{"formula": "TiGe2O6", "sg": "C2, monoclinic", "case": "(0 0 1) slab, 5.8 Å thick film", "xc": "DFT-LDA", "theoretical smallest direct gap [eV]": 2.478}
{"formula": "Cd4H5F3", "sg": "P-43m, cubic", "xc": "PET-MAD-S 1.6 (machine-learned potential)", "highest zone-centre vibration of the computed cell [cm⁻¹]": 975.5}
{"formula": "Hf2Zr2TiN5", "sg": "C2/m", "case": "neutral N vacancy (next to 2 Hf, 1 Ti and 3 Zr), 30-atom cell, from the pure elements", "xc": "MACE-MPA-0 (machine-learned potential)", "defect formation energy [eV]": 3.06}
{"formula": "ScLuSi2O7", "sg": "C2, monoclinic", "case": "N atom occupying an O lattice site (N_O) (site 3 of 4), site fraction 1/21", "xc": "r²SCAN+rVV10", "remark": "doubtful: it includes the strain energy of another functional's geometry", "substitution energy [eV]": 5.17}
{"formula": "Mo", "case": "thin (111)-oriented layer, t ≈ 13 Å, outermost Mo atoms replaced with Nb", "xc": "PW91", "work function [eV]": 3.54}
{"formula": "GaAlIn2O6", "sg": "R3, rhombohedral", "case": "neutral vacancy on the Ga sublattice (V_Ga), supercell size: 40 atoms", "xc": "PBEsol+D3", "net spin moment of the cell [μB]": 3, "largest spin moment on one atom [μB]": 0.331}
{"formula": "Ga4In2PSb3As2", "sg": "Pm, monoclinic", "xc": "SevenNet-l3i5 (machine-learned potential)", "volume [Å³/atom]": 28.1}
{"formula": "ScZnAlO4", "sg": "R3m", "case": "(11-20) surface, 8.0 Å film", "xc": "DFT (PBEsol)", "mean distance to the nearest neighbour [Å]": 1.889, "distance between the film's outermost nuclei [Å]": 6.684, "shortest distance between two atoms [Å]": 1.778}
{"formula": "Zr2Hf3N5", "sg": "C2/m, monoclinic", "case": "Sc atom occupying a Zr lattice site (Sc_Zr), site fraction 1/6", "xc": "DFT (PBE)", "density of states within about 0.4 eV of the Fermi level [states/eV per atom]": 0.307}
{"formula": "pre-perovskite TiPbO3", "case": "vanadium atom occupying a Ti lattice site, V doping level: 25%", "xc": "DFT (PBE)", "net spin moment of the cell [μB]": 1}
{"formula": "rutile ZnF2", "sg": "P4_2/mnm, tetragonal", "case": "(1 1 0) slab, 6.8 Å thick film", "experiment": "bulk ZnF2 (P42/mnm): band gap 7.0 eV", "xc": "PBE+D3(BJ)", "theoretical smallest direct gap [eV]": 3.438}
{"formula": "SnPbGe2Se4", "sg": "Pm", "case": "Cl substituting for Se (site 4 of 4), under +2.25% of biaxial strain in the (001) plane (on the ordered crystal's own axes), 12.5% Cl", "xc": "rVV10", "lattice constant a [Å]": 4.625, "lattice constant b [Å]": 4.242, "lattice constant c [Å]": 11.34, "mean distance from the doped site to its 3 nearest neighbours [Å]": 2.857, "change in volume per atom [%]": -1.405}